{"formula": "reaction GeH(OH)₃(g) + e⁻ → GeH(OH)₂⁻(g) + OH(g)", "xc": "CCSD(T)//ωB97X-D3(BJ)", "remark": "not checked against measurements", "0 K thermochemical threshold energy [eV]": 2.67}
{"formula": "the gas-phase dissociative ionization e⁻ + MnCp2 → MnCp + Cp⁺ + 2 e⁻", "xc": "ωB97M-V//ωB97X-D3(BJ)", "remark": "not checked against measurements; a ground state's spin is unsure", "0 K thermochemical threshold energy [eV]": 11.37}
{"formula": "gas-phase ionizing electron–CoH₂Cl collision yielding Cl + CoH₂⁺ + 2e with the ion in a rearranged structure", "xc": "ωB97M-V//ωB97X-D3(BJ)", "remark": "not checked against measurements; unsure, as CCSD(T) disagrees; a ground state's spin is unsure; a species has a lower, rearranged form", "0 K thermochemical threshold energy [eV]": 9.60}
{"formula": "reaction HCOOH(g) + e⁻ → HCO(g) + OH⁺(g) + 2e⁻", "case": "parent molecule: formic acid", "xc": "B2GP-PLYP-D3(BJ)//ωB97X-D3(BJ)", "remark": "this method's mean absolute error is over its lab check's limit", "0 K thermochemical threshold energy [eV]": 17.48}
{"formula": "the gas-phase dissociative electron attachment e⁻ + SnMe(vinyl) → SnMe⁻ + C2H3", "xc": "PBE0-D3(BJ)//ωB97X-D3(BJ)", "remark": "not checked against measurements", "0 K thermochemical threshold energy [eV]": 1.77}
{"formula": "the gas-phase ion-pair formation e⁻ + ScH(NHMe)2 → ScH(NHMe)⁻ + NHMe⁺ (rearranged) + e⁻", "xc": "r²SCAN-D4//ωB97X-D3(BJ)", "remark": "not checked against measurements", "0 K thermochemical threshold energy [eV]": 9.44}
{"formula": "gas-phase dissociative electron attachment e⁻ + 4-CF3C6H4NH2 → C7H4F3⁻ (SMILES FC(F)(F)c1cc[c]cc1) + NH2", "case": "parent molecule: 4-(trifluoromethyl)aniline", "xc": "PBE0-D3(BJ)//ωB97X-D3(BJ)", "remark": "not checked against measurements", "0 K thermochemical threshold energy [eV]": 3.10}
{"formula": "gas-phase electron–TiFCl collision process yielding the TiCl⁺ fragment ion, a neutral F atom and 2 free electrons", "xc": "PBE0-D3(BJ)//ωB97X-D3(BJ)", "remark": "not checked against measurements", "0 K thermochemical threshold energy [eV]": 13.29}
{"formula": "gas-phase ion-pair formation e⁻ + Ru(CO)3(NMe3) → Ru(CO)3⁻ + NMe3⁺ + e⁻", "xc": "ωB97M-V//ωB97X-D3(BJ)", "remark": "not checked against measurements", "0 K thermochemical threshold energy [eV]": 7.66}
{"formula": "the gas-phase ion-pair formation e⁻ + SnH2(NH3) → SnH(NH3)⁺ + H⁻ + e⁻", "xc": "B2GP-PLYP-D3(BJ)//ωB97X-D3(BJ)", "remark": "not checked against measurements", "0 K thermochemical threshold energy [eV]": 8.21}
{"formula": "dissociation of an isolated MgClI molecule into MgCl and I⁻ upon capture of a free electron", "xc": "PBE0-D3(BJ)//ωB97X-D3(BJ)", "remark": "not checked against measurements", "0 K thermochemical threshold energy [eV]": 0.36}
{"formula": "gas-phase dissociative ionization e⁻ + BH2(OSiMe3) → BH2 + OSiMe3⁺ (rearranged) + 2 e⁻", "xc": "r²SCAN-D4//ωB97X-D3(BJ)", "remark": "not checked against measurements", "0 K thermochemical threshold energy [eV]": 12.37}
{"formula": "the gas-phase ion-pair formation e⁻ + SnCl2(OiPr) → SnCl2⁻ + OiPr⁺ (rearranged) + e⁻", "xc": "B2GP-PLYP-D3(BJ)//ωB97X-D3(BJ)", "remark": "not checked against measurements", "0 K thermochemical threshold energy [eV]": 5.45}
{"formula": "gas-phase dissociative electron attachment e⁻ + HfCl3(OSiMe3) → HfCl2(OSiMe3)⁻ + Cl", "xc": "B2GP-PLYP-D3(BJ)//ωB97X-D3(BJ)", "remark": "not checked against measurements", "0 K thermochemical threshold energy [eV]": 4.29}
{"formula": "gas-phase dissociative ionization e⁻ + Ru(allyl)Cl(CO) → Ru(allyl)Cl + CO⁺ + 2 e⁻", "xc": "B2GP-PLYP-D3(BJ)//ωB97X-D3(BJ)", "remark": "not checked against measurements", "0 K thermochemical threshold energy [eV]": 16.37}
{"formula": "reaction CH₃CF=CH₂(g) + e⁻ → CH₂CFCH₂⁺(g) + H⁻(g) + e⁻", "case": "parent molecule: 2-fluoropropene", "xc": "B2GP-PLYP-D3(BJ)//ωB97X-D3(BJ)", "remark": "not checked against measurements", "0 K thermochemical threshold energy [eV]": 11.66}
{"formula": "gas-phase dissociative electron attachment e⁻ + YHEt2 → YEt2 + H⁻", "xc": "B2GP-PLYP-D3(BJ)//ωB97X-D3(BJ)", "remark": "not checked against measurements", "0 K thermochemical threshold energy [eV]": 2.55}
{"formula": "gas-phase dissociative ionization e⁻ + InMe2(nBu) → InMe2⁺ + nBu + 2 e⁻", "xc": "PBE0-D3(BJ)//ωB97X-D3(BJ)", "remark": "not checked against measurements", "0 K thermochemical threshold energy [eV]": 8.23}
{"formula": "the gas-phase dissociative electron attachment e⁻ + 4-MeC6H4NH2 → C6H6N⁻ (SMILES Nc1cc[c]cc1) + CH3", "case": "parent molecule: 4-methylaniline", "xc": "r²SCAN-D4//ωB97X-D3(BJ)", "remark": "not checked against measurements", "0 K thermochemical threshold energy [eV]": 3.30}
{"formula": "gas-phase dissociative ionization e⁻ + AsPhCl2 → AsPhCl + Cl⁺ + 2 e⁻", "xc": "PBE0-D3(BJ)//ωB97X-D3(BJ)", "remark": "not checked against measurements", "0 K thermochemical threshold energy [eV]": 16.14}
{"formula": "the gas-phase dissociative ionization e⁻ + ZrMeCl3 → ZrMeCl2⁺ + Cl + 2 e⁻", "xc": "PBE0-D3(BJ)//ωB97X-D3(BJ)", "remark": "not checked against measurements", "0 K thermochemical threshold energy [eV]": 12.33}
{"formula": "gas-phase dissociative electron attachment e⁻ + TiCp(NMe2)3 → Ti(NMe2)3 + Cp⁻", "xc": "ωB97M-V//ωB97X-D3(BJ)", "remark": "not checked against measurements", "0 K thermochemical threshold energy [eV]": 1.49}
{"formula": "the gas-phase ion-pair formation e⁻ + SnF(OH)3 → Sn(OH)3⁺ + F⁻ + e⁻", "xc": "CCSD(T)//ωB97X-D3(BJ)", "remark": "not checked against measurements", "0 K thermochemical threshold energy [eV]": 9.61}
{"formula": "gas-phase dissociative ionization e⁻ + InBr3(thf) → InBr2(thf) + Br⁺ + 2 e⁻", "case": "thf: tetrahydrofuran", "xc": "B2GP-PLYP-D3(BJ)//ωB97X-D3(BJ)", "remark": "not checked against measurements", "0 K thermochemical threshold energy [eV]": 15.12}